Simulation summary

## HgZnS2 in P3m1, -1.5% uniaxial strain along [11-20]
Stillinger-Weber (force field) results
softest optical mode frequency at q = 0 (negative if unstable): 73.49 1/cm

## trigonal HfSSe in P3m1
PBE+D3(BJ) results
softest optical mode frequency at q = 0 (negative if unstable): 110.8 1/cm

## trigonal Mg<sub>2</sub>Cd<sub>2</sub>Se<sub>3</sub>Te in P3m1, +2.4% isotropic strain within the (0001) plane
PBE results
softest optical mode frequency at q = 0 (negative if unstable): 30.55 1/cm

## orthorhombic IrWO<sub>5</sub> in Amm2
MACE-MPA-0 (machine-learned potential) results
softest optical mode frequency at q = 0 (negative if unstable): 68.22 1/cm

## tetragonal In<sub>2</sub>PAs in P-4m2, +3% [001] uniaxial strain
GFN1-xTB (tight binding) results
softest optical mode frequency at q = 0 (negative if unstable): 36.41 1/cm

## trigonal CoNiTe<sub>2</sub> in P-3m1
r²SCAN results
softest optical mode frequency at q = 0 (negative if unstable): 86.23 1/cm

## HfNiGe in F-43m, +2% biaxial strain in the (001) plane
MACE-MPA-0+D3(BJ) (machine-learned potential) results
softest optical mode frequency at q = 0 (negative if unstable): 172.6 1/cm

## PbGe7 in P3m1
PBEsol results
softest optical mode frequency at q = 0 (negative if unstable): 28.80 1/cm

## trigonal ScAlO<sub>3</sub> in P3m1, at p = 10 GPa
SevenNet-0 (machine-learned potential) results
softest optical mode frequency at q = 0 (negative if unstable): 166.9 1/cm

## rhombohedral GaAl<sub>4</sub>As<sub>5</sub> in R3m
GFN1-xTB (tight binding) results
softest optical mode frequency at q = 0 (negative if unstable): 36.33 1/cm

## rhombohedral HgZnSeTe in R3m, -3% [0001] uniaxial strain
MACE-MPA-0 (machine-learned potential) results
softest optical mode frequency at q = 0 (negative if unstable): 26.40 1/cm

## trigonal ScInN<sub>2</sub> in P3m1, -1.5% isotropic strain within the (0001) plane
PBEsol results
softest optical mode frequency at q = 0 (negative if unstable): 114.1 1/cm
average ε<sub>∞</sub>: 6.842

## delafossite CuScO<sub>2</sub> in R-3m
PBEsol results
softest optical mode frequency at q = 0 (negative if unstable): 134.7 1/cm
average ε<sub>∞</sub>: 6.066

## GeSi7C8 in R3m
MACE-MPA-0 (machine-learned potential) results
softest optical mode frequency at q = 0 (negative if unstable): 90.31 1/cm

## orthorhombic TaNbSe<sub>5</sub> in Pmm2
MACE-MPA-0 (machine-learned potential) results
softest optical mode frequency at q = 0 (negative if unstable): -60.31 1/cm

## cubic Ba<sub>2</sub>Si in Fm-3m
PBE results
softest optical mode frequency at q = 0 (negative if unstable): 75.18 1/cm

## trigonal Ga<sub>2</sub>InNSb<sub>2</sub> in P3m1
PET-OMat-S (machine-learned potential) results
softest optical mode frequency at q = 0 (negative if unstable): 25.52 1/cm

## Ge2NI, sheet
SevenNet-l3i5 (machine-learned potential) results
softest optical mode frequency at q = 0 (negative if unstable): -106.0 1/cm

## zinc-blende MnN, -1% isotropic strain within the (110) plane
r²SCAN results
softest optical mode frequency at q = 0 (negative if unstable): 524.5 1/cm

## InGaS2 in P63mc, on the lattice of InGaSe2
PBE+D3(BJ) results
softest optical mode frequency at q = 0 (negative if unstable): 13.31 1/cm

## rhombohedral GeSi<sub>5</sub>C<sub>5</sub>Sn in R3, +2% isotropic strain within the (0001) plane
PBE results
softest optical mode frequency at q = 0 (negative if unstable): 136.3 1/cm
average ε<sub>∞</sub>: 9.614
direction-averaged n(0): 3.101

## half-Heusler HfNiSi, at p = 16 GPa
PBE results
softest optical mode frequency at q = 0 (negative if unstable): 271.0 1/cm
extraordinary minus ordinary refractive index: 0.000

## rhombohedral Rh<sub>3</sub>Pd<sub>2</sub>Ni<sub>2</sub> in R3m
MACE-MPA-0 (machine-learned potential) results
softest optical mode frequency at q = 0 (negative if unstable): 54.61 1/cm

## CuAu-ordered GaAlAs<sub>2</sub> in P-4m2, +1% [001] uniaxial strain
GFN1-xTB (tight binding) results
softest optical mode frequency at q = 0 (negative if unstable): 57.32 1/cm